With AM05, we obtain for NbAlO4 [P-4m2, No. 115] a calculated E_gap of 2.2 eV. Calculations on ZnMg2O3 [I4/mmm, No. 139] ((001) biaxial strain, ε = +1.6%) with GW (G0W0@PBE) yield a calculated E_gap of 4.3 eV. With HSE06@PBE, we obtain for GeSi2O6 [C2, No. 5] (-2.4% (001) biaxial strain, out-of-plane dimension fixed) a calculated E_gap of 6.8 eV. With WC, we obtain for VTiZrN3 [P3m1, No. 156] ((11-20) biaxial strain, ε = -2%) a calculated E_gap of 0.0 eV. With HSE06@PBE, we obtain for GeSn2N4 [Pm, No. 6] a calculated E_gap of 1.7 eV. With GGA-PBEsol, we obtain for TaScO4 [P-4m2, No. 115] a calculated E_gap of 2.6 eV. Calculations on VCu3KS4 [P-43m, No. 215] with SCAN yield a calculated E_gap of 0.0 eV. Calculations on LuGaPAs [Pmm2] (-1.6% biaxial strain in the (010) plane) with PBE0@PBE yield a calculated E_gap of 1.5 eV. With GGA-PBEsol, we obtain for Ti2CaPbO6 [P4/mmm, No. 123] a calculated E_gap of 1.9 eV. Calculations on PbSnTl2I6 [P4/m, No. 83] with GGA-PBE yield a calculated E_gap of 1.1 eV. Calculations on SiSe2 [P42/mnm] with optB88-vdW yield a calculated E_gap of 0.0 eV. When SiSe2 (phase not stated) is measured, the band gap is 2.4 eV. With GGA-PBEsol, we obtain for Al3P2As [P3m1] (-0.5% uniaxial strain along [0001]) a calculated E_gap of 1.4 eV.